Computed values

VNiIr$_{2}$ (P4/mmm)
functional: r²SCAN
absorption cross section per unit volume of a small sphere in water from 400 to 700 nm: 6.7 μm²/μm³
absorption cross section per unit volume of a small sphere in water from 700 to 1350 nm: 2.3 μm²/μm³

La$_{2}$RhPd$_{3}$In$_{2}$ (P3m1)
functional: r²SCAN
absorption cross section per unit volume of a small sphere in water from 400 to 700 nm: 23 μm²/μm³
absorption cross section per unit volume of a small sphere in water from 700 to 1350 nm: 6.3 μm²/μm³

AgAuSb (F-43m)
functional: r²SCAN
absorption cross section per unit volume of a small sphere in water from 400 to 700 nm: 15 μm²/μm³
absorption cross section per unit volume of a small sphere in water from 700 to 1350 nm: 9.5 μm²/μm³

CoZn$_{4}$ (I4/mmm)
functional: r²SCAN
absorption cross section per unit volume of a small sphere in water from 400 to 700 nm: 12 μm²/μm³
absorption cross section per unit volume of a small sphere in water from 700 to 1350 nm: 3.7 μm²/μm³

Ca$_{2}$Ag$_{3}$Al$_{5}$ (P-4m2)
functional: r²SCAN
absorption cross section per unit volume of a small sphere in water from 400 to 700 nm: 14 μm²/μm³
absorption cross section per unit volume of a small sphere in water from 700 to 1350 nm: 6.2 μm²/μm³

Sr$_{2}$MgPt$_{4}$Ge$_{3}$ (P-4m2)
functional: r²SCAN
absorption cross section per unit volume of a small sphere in water from 400 to 700 nm: 26 μm²/μm³
absorption cross section per unit volume of a small sphere in water from 700 to 1350 nm: 7.3 μm²/μm³

Sc$_{2}$CuIn (P4/mmm)
functional: r²SCAN
absorption cross section per unit volume of a small sphere in water from 400 to 700 nm: 17 μm²/μm³
absorption cross section per unit volume of a small sphere in water from 700 to 1350 nm: 6.6 μm²/μm³

Ag$_{6}$SeF$_{5}$ (C2/m)
functional: r²SCAN
absorption cross section per unit volume of a small sphere in water from 400 to 700 nm: 10 μm²/μm³
absorption cross section per unit volume of a small sphere in water from 700 to 1350 nm: 7.1 μm²/μm³

ordered V$_{2}$W$_{2.5}$Mo$_{0.5}$ (P4/mmm)
functional: r²SCAN
absorption cross section per unit volume of a small sphere in water from 400 to 700 nm: 11 μm²/μm³
absorption cross section per unit volume of a small sphere in water from 700 to 1350 nm: 4.3 μm²/μm³

LaMg$_{2}$InGe (I4mm)
functional: r²SCAN
absorption cross section per unit volume of a small sphere in water from 400 to 700 nm: 15 μm²/μm³
absorption cross section per unit volume of a small sphere in water from 700 to 1350 nm: 6.6 μm²/μm³

PdAuGe$_{2}$ (P2$_{1}$/m)
functional: r²SCAN
absorption cross section per unit volume of a small sphere in water from 400 to 700 nm: 14 μm²/μm³
absorption cross section per unit volume of a small sphere in water from 700 to 1350 nm: 3.5 μm²/μm³

Ba$_{2}$Ag$_{7}$Ga$_{2}$ (C2/m)
functional: r²SCAN
absorption cross section per unit volume of a small sphere in water from 400 to 700 nm: 28 μm²/μm³
absorption cross section per unit volume of a small sphere in water from 700 to 1350 nm: 4.6 μm²/μm³

Sr$_{4}$AsP$_{2}$ (I-42d)
functional: r2SCAN+rVV10
absorption cross section per unit volume of a small sphere in water from 400 to 700 nm: 3.2 μm²/μm³
absorption cross section per unit volume of a small sphere in water from 700 to 1350 nm: 13 μm²/μm³

Nb2Ge (I4/mmm)
functional: r²SCAN
absorption cross section per unit volume of a small sphere in water from 400 to 700 nm: 14 μm²/μm³
absorption cross section per unit volume of a small sphere in water from 700 to 1350 nm: 4.4 μm²/μm³

FeRu$_{4}$Ir$_{4}$ (I4/mmm)
functional: r²SCAN
absorption cross section per unit volume of a small sphere in water from 400 to 700 nm: 6.5 μm²/μm³
absorption cross section per unit volume of a small sphere in water from 700 to 1350 nm: 1.8 μm²/μm³

NbPt$_{4}$Zn$_{3}$ (P4/mmm)
functional: r²SCAN
absorption cross section per unit volume of a small sphere in water from 400 to 700 nm: 17 μm²/μm³
absorption cross section per unit volume of a small sphere in water from 700 to 1350 nm: 4.1 μm²/μm³

Ca$_{5}$Ir$_{2}$Bi (I4/mcm)
functional: r²SCAN
absorption cross section per unit volume of a small sphere in water from 400 to 700 nm: 16 μm²/μm³
absorption cross section per unit volume of a small sphere in water from 700 to 1350 nm: 9.2 μm²/μm³

LaNiOs (Imma)
functional: r²SCAN
absorption cross section per unit volume of a small sphere in water from 400 to 700 nm: 12 μm²/μm³
absorption cross section per unit volume of a small sphere in water from 700 to 1350 nm: 4.0 μm²/μm³

AgInGaSn (Pmm2)
functional: r²SCAN
absorption cross section per unit volume of a small sphere in water from 400 to 700 nm: 6.6 μm²/μm³
absorption cross section per unit volume of a small sphere in water from 700 to 1350 nm: 1.7 μm²/μm³

Ca2Ag5Ga5 (Pmmm)
functional: r²SCAN
absorption cross section per unit volume of a small sphere in water from 400 to 700 nm: 19 μm²/μm³
absorption cross section per unit volume of a small sphere in water from 700 to 1350 nm: 4.5 μm²/μm³

D024 DyAl$_{3}$
functional: r²SCAN
absorption cross section per unit volume of a small sphere in water from 400 to 700 nm: 10 μm²/μm³
absorption cross section per unit volume of a small sphere in water from 700 to 1350 nm: 4.0 μm²/μm³

Ca2Pd4Ge3Si (P-4m2)
functional: r²SCAN
absorption cross section per unit volume of a small sphere in water from 400 to 700 nm: 36 μm²/μm³
absorption cross section per unit volume of a small sphere in water from 700 to 1350 nm: 3.7 μm²/μm³

La$_{2}$NiRh$_{2}$Si$_{3}$ (Amm2)
functional: r²SCAN
absorption cross section per unit volume of a small sphere in water from 400 to 700 nm: 17 μm²/μm³
absorption cross section per unit volume of a small sphere in water from 700 to 1350 nm: 6.3 μm²/μm³

Rh$_{4}$In$_{3}$Sn (I4/mmm)
functional: r²SCAN
absorption cross section per unit volume of a small sphere in water from 400 to 700 nm: 19 μm²/μm³
absorption cross section per unit volume of a small sphere in water from 700 to 1350 nm: 7.6 μm²/μm³

Sc$_{2}$Rh$_{2}$Au (P4/mbm)
functional: r²SCAN
absorption cross section per unit volume of a small sphere in water from 400 to 700 nm: 15 μm²/μm³
absorption cross section per unit volume of a small sphere in water from 700 to 1350 nm: 4.5 μm²/μm³

NiBi$_{3}$ (Im-3)
functional: r2SCAN+rVV10
absorption cross section per unit volume of a small sphere in water from 400 to 700 nm: 14 μm²/μm³
absorption cross section per unit volume of a small sphere in water from 700 to 1350 nm: 3.7 μm²/μm³

Y$_{8}$P$_{3}$NSe$_{4}$ (R-3m)
functional: r²SCAN
absorption cross section per unit volume of a small sphere in water from 400 to 700 nm: 12 μm²/μm³
absorption cross section per unit volume of a small sphere in water from 700 to 1350 nm: 21 μm²/μm³

In4Bi5 (C2/m)
functional: r2SCAN+rVV10
absorption cross section per unit volume of a small sphere in water from 400 to 700 nm: 5.0 μm²/μm³
absorption cross section per unit volume of a small sphere in water from 700 to 1350 nm: 1.1 μm²/μm³

CoGaGe (P4/nmm)
functional: r²SCAN
absorption cross section per unit volume of a small sphere in water from 400 to 700 nm: 9.5 μm²/μm³
absorption cross section per unit volume of a small sphere in water from 700 to 1350 nm: 7.5 μm²/μm³

SrCu2Sb2 (I4/mmm)
functional: r²SCAN
absorption cross section per unit volume of a small sphere in water from 400 to 700 nm: 13 μm²/μm³
absorption cross section per unit volume of a small sphere in water from 700 to 1350 nm: 5.8 μm²/μm³

ScPd$_{6}$Zn$_{5}$ (Cmmm)
functional: r²SCAN
absorption cross section per unit volume of a small sphere in water from 400 to 700 nm: 18 μm²/μm³
absorption cross section per unit volume of a small sphere in water from 700 to 1350 nm: 5.3 μm²/μm³

Y5Au4Zn (P4/mmm)
functional: r²SCAN
absorption cross section per unit volume of a small sphere in water from 400 to 700 nm: 27 μm²/μm³
absorption cross section per unit volume of a small sphere in water from 700 to 1350 nm: 7.4 μm²/μm³